DFT results

PBEsol+DMFT gives a neutral Cr-on-W antisite in CrTiWN3 [P3m1] (24-atom cell) (remark: doubtful: the result may owe much to the strain of another method's geometry) a largest persistent d-electron local moment in the paramagnet of 1.404 μ_B and a max. instantaneous d moment of 2.370 μ_B. PBEsol+DMFT predicts that Ta3Mo3CN3 [P4mm, #99] has a largest persistent d-electron local moment in the paramagnet of 0.138 μ_B and a max. instantaneous d moment of 1.735 μ_B. PBEsol+DMFT gives L21-TiNi2Al a largest persistent d-electron local moment in the paramagnet of 0.140 μ_B, a max. instantaneous d moment of 1.606 μ_B and a quasiparticle mass enhancement 1/Z of 1.295. PBEsol+DMFT gives the (010) surface of Ni2AlP [P21/c] (5.4 Å film) a largest persistent d-electron local moment in the paramagnet of 0.053 μ_B, a max. instantaneous d moment of 1.000 μ_B and a quasiparticle mass enhancement 1/Z of 1.177. PBEsol+DMFT gives CoPtNi3 [R3m] a largest persistent d-electron local moment in the paramagnet of 1.244 μ_B, a max. instantaneous d moment of 1.770 μ_B and a quasiparticle mass enhancement 1/Z of 2.618. PBEsol+DMFT gives the (100) surface of MgMnP [P4/nmm] (7.4 Å film) a largest persistent d-electron local moment in the paramagnet of 3.085 μ_B and a max. instantaneous d moment of 3.312 μ_B. PBEsol+DMFT predicts that Nb2MnIr3 [P2/m, #10] has a largest persistent d-electron local moment in the paramagnet of 1.907 μ_B, a max. instantaneous d moment of 2.711 μ_B and a quasiparticle mass enhancement 1/Z of 2.772. PBEsol+DMFT predicts that the (001) facet of ScNbSi [P4/nmm, #129] (film 14.6 angstroms in thickness) has a largest persistent d-electron local moment in the paramagnet of 0.059 μ_B, a max. instantaneous d moment of 1.717 μ_B and a quasiparticle mass enhancement 1/Z of 1.030.